Calculated properties

Compound; Symmetry; Case; Method; Perpendicular strain ε⊥ along the (001) normal [%]
Pb3ZrTi2O9; P4mm, #99; +1.5% isotropic strain within the (001) plane; DFT-PBEsol; -2.321
δ′-dititanium nitride; -; -0.75% isotropic strain within the (001) plane; DFT-PBE; 0.445